formula & space group & case & theory & remark & result \\
\hline
trigonal InGa$_3$S$_4$ & P3m1 & - & PBE+D3(BJ) & - & density 4.133 g/cm³; mean distance to the nearest neighbour 2.401 Å; lattice constant a 3.668 Å; lattice constant c 15.60 Å; mean distance from the S site to its 3 nearest neighbours 2.401 Å \\
rhombohedral Hf$_2$Nb$_2$VC$_5$ & R3m & pressure: 3 GPa & SCAN & - & density of states within about 0.2 eV of the Fermi level 0.316 states/eV per atom \\
tetragonal Li$_2$SnWO$_6$ & P4/m & pressure: 2.5 GPa & GGA-PBEsol & doubtful & hole mass (harmonic mean over directions) 1.698 m_e \\
rock-salt TiN & Fm-3m & - & GGA-PBE & - & density of states within about 0.2 eV of the Fermi level 0.422 states/eV per atom; mean Fermi velocity 7.066 10⁵ m/s \\
brucite-type H$_2$NiO$_2$ & - & (0001) biaxial strain, ε = +1.5% & r²SCAN+rVV10 & - & lowest optical phonon at the zone centre (negative if imaginary) 324.8 cm⁻¹ \\
orthorhombic Fe$_3$Co$_3$Pt$_2$ & Pmmm & uniaxially strained by +0.75% along [100] & GGA-PBEsol & doubtful & mean transverse strain -0.311 % \\
tetragonal BaTe$_3$ (barium tritelluride) & P$\bar{4}$2$_1$m & - & r²SCAN & - & lowest optical phonon at the zone centre (negative if imaginary) 40.54 cm⁻¹ \\
In6Sn & C2/m & -1.5% biaxial strain in the (001) plane & GGA-PBEsol & - & longest distance from Sn to its first shell of neighbours 3.420 Å; strain normal to the (001) plane 1.048 % \\